DFT results

1. Au in Fm-3m, #225, interstitial oxygen at an intrinsic stacking fault on the (111) plane, most favorable bulk site taken as the zero of energy: PBEsol on rescaled r2SCAN geometries (VASP) (remark: not checked against measurements) E_seg (3.0 Å from the fault midplane, coordinated by 4 Au) -0.002 eV
2. C in Fd-3m, N on C's site at the intrinsic stacking fault on (111), charge +1, relative to its site in the bulk: PBEsol on rescaled r2SCAN geometries (VASP) (remark: not checked against measurements) E_seg (hexagonal stacking, 0.3 Å from the fault midplane) 0.023 eV, E_seg (hexagonal stacking, 1.8 Å from the fault midplane) 0.018 eV, E_seg (cubic stacking, 3.9 Å from the fault midplane) 0.009 eV
3. cadmium selenide (CdSe) in P6₃mc, #186, P solute atom at an Se lattice site near the I2 SF on (0001), charge state -1, relative to its bulk site on the lower-energy side of the polar fault: HSE06 on r2SCAN geometries (VASP) (remark: not checked against measurements; uncertain by about 0.01 eV from the potential step across the fault) relative defect energy ΔE at a cubic (k) site 0.4 Å from the fault mid-plane towards the anion-polar face 0.016 eV, site energy at 3.1 Å from the fault center toward the cation face (cubic stacking) -0.002 eV
4. Ru in P6₃/mmc, #194, foreign W atom on the (0001) crystal face, (01-19) vicinal, no reconstruction, terraces averaging 10.5 Å in width separated by alternating A- and B-type steps, for the close-packed A-step with a square microfacet, coverage of one W per 8.1 Å of step, with respect to W replacing a first-layer Ru atom in the middle of the terrace: r2SCAN+rVV10 on rescaled PBEsol geometries (remark: not checked against measurements) site energy of the solute embedded in the step edge in place of one ruthenium atom 0.25 eV, substitutional site energy at a surface-layer Ru position at the step bottom -0.27 eV, E_site (solute adatom attached to the step, μ_Ru = E_bulk per atom) 0.52 eV, energy of the terrace adatom site, with the extra Ru atom at its bulk chemical potential 1.92 eV